{"compound": "La12Ni6Zn", "space_group": "Im-3", "system": "(211) surface, no spin", "method": "r2SCAN", "workfunction [eV]": 2.68}
{"compound": "BaSrMgP₂", "space_group": "Cmc2₁", "system": "temperature: 300", "method": "r2SCAN+rVV10", "c-axis lattice thermal conductivity at 300 K from the Boltzmann transport equation with r2SCAN [W/mK]": 3.10}
{"compound": "InGaSnO₅", "space_group": "P2/m", "method": "strained cells' stresses (r2SCAN)", "longitudinal elastic modulus (AMSET input) [GPa]": 243}
{"compound": "ScAl₂B₆", "space_group": "P6/mmm", "method": "r2SCAN", "G [GPa]": 109, "elastic modulus [GPa]": 277}
{"compound": "ZnMnCl₄", "space_group": "P2₁/c", "method": "r2SCAN+U+rVV10", "density [g/cm^3]": 3.12, "decomposition energy (negative if stable) [meV per atom]": 27}
{"compound": "CaTa₄VO₁₂", "space_group": "P1", "method": "r2SCAN+U", "enthalpy of formation [eV/atom]": -3.14}
{"compound": "GaSiTe (0001) surface", "space_group": "R-3m", "method": "r2SCAN+rVV10", "ionization potential (IP) [eV]": 5.30}
{"compound": "Ca3ZnO4", "space_group": "P4/mmm", "method": "r2SCAN+rVV10", "density [g/cm^3]": 4.08, "decomposition energy (negative if stable) [meV per atom]": 79, "cohesive energy [eV/atom]": 5.26}